First-principles data

Q: What does r2SCAN give for Cs₂RbHoF₆ (P2₁/c, monoclinic)?
A: The distance to the next valence band is 0.00 eV.

Task: estimate the r²SCAN+rVV10 result for ordered K₀.₅Li₀.₅SrCl₃ (R3, rhombohedral).
Answer: distance to the next valence band 0.00 eV

Q: What does r2SCAN give for Sr₃SeO₆ (P2₁/c, monoclinic)?
A: The distance to the next valence band is 0.00 eV.

Task: estimate the r2SCAN result for ordered Cd₀.₂Zn₀.₈Se₀.₈S₀.₂ (Imm2, orthorhombic).
Answer: distance to the next valence band 0.00 eV

Q: What does r²SCAN+rVV10 give for trigonal Se (P3₁21, trigonal)?
A: The distance to the next valence band is 0.26 eV.

Q: What does r²SCAN+rVV10 give for C12H6Li2O4 (P21/c)?
A: The distance to the next valence band is 0.00 eV.

Task: estimate the r²SCAN+rVV10 result for C₉H₁₀N₂O₅ (P1̄, triclinic).
Answer: distance to the next valence band 0.01 eV

Task: estimate the r²SCAN+rVV10 result for NaLiCdTe₂ (P3m1, trigonal).
Answer: distance to the next valence band 0.00 eV

Q: What does r²SCAN+rVV10 give for Au₃NbSe₄ (P4̄3m, cubic)?
A: The distance to the next valence band is 0.00 eV.

Q: What does r²SCAN+rVV10 give for C₁₆H₃₀Si₂ (P1̄, triclinic)?
A: The distance to the next valence band is 0.25 eV.

Q: What does r2SCAN give for K₃TiO₃(NH₂) (P1̄, triclinic)?
A: The distance to the next valence band is 0.00 eV.

Task: estimate the r²SCAN+rVV10 result for NaNdSeS (R3m, rhombohedral).
Answer: distance to the next valence band 0.00 eV